First-principles data

At the DFT (r2SCAN) level, monoclinic Ca₂Mg₃Au₂ (space group C2/m) shows a hyperbolic spectral bandwidth Δ(ħω) of 0.00 eV and an average interband dielectric loss factor ε″ over the 800–2500 nm band of 45.

According to DFT (r2SCAN), Zr6Ru5Al7 (space group P63/mcm) has a hyperbolic spectral bandwidth Δ(ħω) of 0.00 eV and an average interband dielectric loss factor ε″ over the 800–2500 nm band of 45.

At the DFT (r2SCAN) level, monoclinic TiTa₂Nb₃ (space group C2/m) shows a hyperbolic spectral bandwidth Δ(ħω) of 0.00 eV and an average interband dielectric loss factor ε″ over the 800–2500 nm band of 44.

At the DFT (r2SCAN) level, Sc3TiGa12 (space group P4/mmm) shows a hyperbolic spectral bandwidth Δ(ħω) of 0.00 eV and an average interband dielectric loss factor ε″ over the 800–2500 nm band of 31.

According to DFT (r2SCAN), tetragonal TaAgAu₂ (space group P4/mmm) has a hyperbolic spectral bandwidth Δ(ħω) of 0.00 eV and an average interband dielectric loss factor ε″ over the 800–2500 nm band of 32.

At the DFT (r2SCAN) level, orthorhombic ZrAgAu₂ (space group Pmmn) shows a hyperbolic spectral bandwidth Δ(ħω) of 0.00 eV and an average interband dielectric loss factor ε″ over the 800–2500 nm band of 29.

At the r2SCAN+rVV10 level, Sr3Y3ScTe8 (space group R-3m) shows a hyperbolic spectral bandwidth Δ(ħω) of 0.05 eV and an average interband dielectric loss factor ε″ over the 800–2500 nm band of 1.0.

According to DFT (r2SCAN), BaCa2Au3 (space group Cmmm) has a hyperbolic spectral bandwidth Δ(ħω) of 0.00 eV and an average interband dielectric loss factor ε″ over the 800–2500 nm band of 18.

According to DFT (r2SCAN), LaNiAl2 (space group Cmcm) has a hyperbolic spectral bandwidth Δ(ħω) of 0.00 eV and an average interband dielectric loss factor ε″ over the 800–2500 nm band of 31.

According to DFT (r2SCAN), tetragonal Zr₃Pd₂Zn (space group P4/mmm) has a hyperbolic spectral bandwidth Δ(ħω) of 0.00 eV and an average interband dielectric loss factor ε″ over the 800–2500 nm band of 46.

At the DFT (r2SCAN) level, MgRhAl11 (space group C2/m) shows a hyperbolic spectral bandwidth Δ(ħω) of 0.00 eV and an average interband dielectric loss factor ε″ over the 800–2500 nm band of 92.

At the DFT (r2SCAN) level, tetragonal Pd₈Bi₂As (space group P4/mmm) shows a hyperbolic spectral bandwidth Δ(ħω) of 0.00 eV and an average interband dielectric loss factor ε″ over the 800–2500 nm band of 35.

According to DFT (r2SCAN), tetragonal ordered Mg₀.₈Zn₀.₂Pt₃ (space group P4/mmm) has a hyperbolic spectral bandwidth Δ(ħω) of 0.00 eV and an average interband dielectric loss factor ε″ over the 800–2500 nm band of 34.

According to DFT (r2SCAN), tetragonal Ba₂Ag₄Zn₃In (space group P4̄m2) has a hyperbolic spectral bandwidth Δ(ħω) of 0.00 eV and an average interband dielectric loss factor ε″ over the 800–2500 nm band of 42.

At the DFT (r2SCAN) level, Ca6Al2Bi (space group Immm) shows a hyperbolic spectral bandwidth Δ(ħω) of 0.00 eV and an average interband dielectric loss factor ε″ over the 800–2500 nm band of 25.

According to DFT (r2SCAN), monoclinic Ba₂Ni₅Ge₄ (space group C2/m) has a hyperbolic spectral bandwidth Δ(ħω) of 0.00 eV and an average interband dielectric loss factor ε″ over the 800–2500 nm band of 25.